Calculated properties

With DD-r2SCAN, we obtain for interstitial silver (Agᵢ) in α-quartz SiO₂ in P3₂21, trigonal (overall spin moment 1 μB when the defect charge is 0, 0 μB when it is -1, metastable arrangement when it is 0) (remark: one charge is never the lowest (negative U); such values missed their lab check) a vertical emission energy if radiative (electron capture at charge 0) of 3.54 eV, a vertical photoionization energy (electron release from charge -1) of 6.06 eV, a vertical emission energy if radiative (hole capture at charge -1) of 4.52 eV and a vertical photoionization energy (hole release from charge 0) of 7.04 eV. With HISS, we obtain for an oxygen monovacancy (VO) in monoclinic Ga₂O₃ (at the O site with 3 Ga neighbors (average distance 1.87 Å), spin moment 1 μB in the +1 charge state and 0 μB in the 0 charge state, with the +1 charge state in a metastable structure) (remark: one charge is never the lowest (negative U); the host also self-traps holes; such values missed their lab check) a vertical emission energy if radiative (hole capture at charge 0) of 1.28 eV and a vertical photoionization energy (hole release from charge +1) of 4.28 eV. Calculations on scandium incorporated on the silicon sublattice (ScSi) in beta-Si₃N₄ (N↑ − N↓ equivalent to 1 μB at q = 0 and 0 μB at q = -1) with DD-r2SCAN (remark: such values missed their lab check) yield a vertical emission energy if radiative (electron capture at charge 0) of 4.87 eV, a vertical photoionization energy (electron release from charge -1) of 6.60 eV, a vertical emission energy if radiative (hole capture at charge -1) of 0.35 eV and a vertical photoionization energy (hole release from charge 0) of 2.09 eV. With DD-r2SCAN, we obtain for interstitial molybdenum (Moᵢ) in baddeleyite-type HfO₂ (overall spin moment 0 μB when the defect charge is 0, 1 μB when it is -1, metastable arrangement when it is 0) (remark: a lower electronic state was found; the host also self-traps holes; such values missed their lab check) a vertical emission energy if radiative (hole capture at charge -1) of 4.19 eV and a vertical photoionization energy (hole release from charge 0) of 6.53 eV. With DD-r2SCAN, we obtain for a germanium monovacancy (VGe) in zincblende SiGe (alloy with ordered site occupancy, spin-only moment 0 μ_B at charge state 0, 1 μ_B at charge state -1) (remark: the same atoms are lower as another defect; the spin is unsure; such values missed their lab check) a vertical emission energy if radiative (electron capture at charge 0) of 0.44 eV, a vertical photoionization energy (electron release from charge -1) of 0.75 eV, a vertical emission energy if radiative (hole capture at charge -1) of 0.35 eV and a vertical photoionization energy (hole release from charge 0) of 0.66 eV. Calculations on substitutional selenium (SeGe) in diamond-cubic Ge (N↑ − N↓ equivalent to 1 μB at q = +1 and 0 μB at q = 0) with DD-r2SCAN (remark: such values missed their lab check) yield a vertical emission energy if radiative (electron capture at charge +1) of 0.21 eV, a vertical photoionization energy (electron release from charge 0) of 0.22 eV, a vertical emission energy if radiative (hole capture at charge 0) of 0.48 eV and a vertical photoionization energy (hole release from charge +1) of 0.50 eV. Calculations on substitutional magnesium (MgSi) in c-Si (N↑ − N↓ equivalent to 3 μB at q = +1 and 2 μB at q = 0) with HSE06 hybrid DFT (remark: the spin is unsure; such energies were too low in their lab check) yield a vertical emission energy if radiative (electron capture at charge +1) of 0.79 eV, a vertical photoionization energy (electron release from charge 0) of 1.07 eV, a vertical emission energy if radiative (hole capture at charge 0) of 0.07 eV and a vertical photoionization energy (hole release from charge +1) of 0.34 eV. With DD-r2SCAN, we obtain for bromine incorporated on the oxygen sublattice (BrO) in alpha-Al₂O₃ in R3̄c, rhombohedral (overall spin moment 1 μB when the defect charge is +2, 0 μB when it is +1, metastable arrangement when it is +1) (remark: one charge is never the lowest (negative U); such values missed their lab check) a vertical emission energy if radiative (electron capture at charge +2) of 6.50 eV, a vertical photoionization energy (electron release from charge +1) of 9.51 eV, a vertical emission energy if radiative (hole capture at charge +1) of 0.64 eV and a vertical photoionization energy (hole release from charge +2) of 3.65 eV. Calculations on manganese incorporated on the gallium sublattice (MnGa) in wurtzite GaN (N↑ − N↓ equivalent to 3 μB at q = +1 and 4 μB at q = 0) with HSE06 hybrid DFT (remark: such energies were too low in their lab check) yield a vertical emission energy if radiative (electron capture at charge +1) of 1.63 eV, a vertical photoionization energy (electron release from charge 0) of 2.93 eV, a vertical emission energy if radiative (hole capture at charge 0) of 0.28 eV and a vertical photoionization energy (hole release from charge +1) of 1.58 eV. With HSE06 hybrid DFT, we obtain for zirconium incorporated on the lanthanum sublattice (ZrLa) in A-La₂O₃ (N↑ − N↓ equivalent to 1 μB at q = 0 and 0 μB at q = -1) (remark: the host also self-traps holes; such energies were too low in their lab check) a vertical emission energy if radiative (hole capture at charge -1) of 3.92 eV. With HISS, we obtain for mercury incorporated on the zirconium sublattice (HgZr) in monoclinic ZrO₂ (overall spin moment 0 μB when the defect charge is 0, 1 μB when it is -1, metastable arrangement when it is 0) (remark: a lower electronic state was found; one charge is never the lowest (negative U); such values missed their lab check) a vertical emission energy if radiative (electron capture at charge 0) of 3.42 eV. With DD-r2SCAN, we obtain for a zinc monovacancy adjacent to interstitial hydrogen (V_Zn–Hᵢ) in monoclinic ZnGaInO₄ in P2/m, monoclinic (cation-ordered structure, total magnetic moment 1 μB for q = 0 and 0 μB for q = -1) (remark: one charge is never the lowest (negative U); such values missed their lab check) a vertical emission energy if radiative (electron capture at charge 0) of 1.04 eV and a vertical photoionization energy (hole release from charge 0) of 3.04 eV.